Crystal  Space group  Functional  Remark  Result
monoclinic AgMg₂Sr₂  C2/c  r2SCAN  -  C46 1.8 GPa
BaSr2CaS4  P2/m  r2SCAN+rVV10  -  C44 43.1 GPa; C55 43.2 GPa; C66 33.4 GPa; C15 -12.1 GPa; C25 12.2 GPa; C35 -0.1 GPa
monoclinic Rh₂Mg₃Sr₂  C2/m  r2SCAN  -  C46 0.4 GPa
orthorhombic InMnYS₃  Cmcm  r2SCAN  elastically unstable  C11 75.0 GPa; C12 15.9 GPa; C13 17.1 GPa; C22 32.1 GPa; C23 13.1 GPa; C33 88.9 GPa